DFT results

| Formula | Case | Functional | Length of the breaking Rh-O bond in the transition state [angstrom] | Imaginary frequency of the transition state (magnitude, rigid slab) [cm⁻¹] | q_Bader(ads) at the TS [e] | ZPE correction to E_a,fwd [eV] |
|---|---|---|---|---|---|---|
| reaction Rh(CH3C(O)CHC(CH2)O)* → Rh* + CH3C(O)CHC(CH2)O* on Si-terminated MnP-type RhSi(011) (axes b < a < c) | - | rev-vdW-DF2 | 3.07 | 115 | -2.05 | -0.02 |
| reaction Rh(acac)(cod)* → Rh(cod)* + acac* on Rh(111) | acac: acetylacetonate, cod: 1,5-cyclooctadiene | rev-vdW-DF2 | 3.06 | 33 | -0.48 | -0.03 |